DFT results

Compound, Symmetry, System, Method, Debye temperature ΘD from the average sound velocity [K]
V4Fe2NiPtSn4, I-4, -, DFT (r2SCAN), 322.2
Zr2CoSb, P21/m, -, DFT (PBEsol), 343.5
Lu2ZnGe2, Immm, -, DFT (r2SCAN), 275.3
Al7N3P3As, Imm2, -, PET-OMAD-S (machine-learned potential), 545.4
IrAsF6, R-3, -, DFT (PBEsol), 267.6
Ba2BiAsO6, Fm-3m, -, DFT-LDA, 422.0
CsH3Cd2S2O10, C2/m, -, DFT (r2SCAN), 303.1
LuHOSe, P21/m, -, DFT (r2SCAN), 293.2
Sr2YO3, P-3m1, P-3m1 atomic arrangement with 17% mixed pairs, SevenNet-l3i5 (machine-learned potential), 386.5
BeCdSe2, I-42d, -, DFT (PBEsol), 278.9
MgZnLa2Sn2, Immm, -, hybrid DFT (HSE06), 269.1
MgIrRuCoC, Pmmm, -, DFT (r2SCAN), 521.4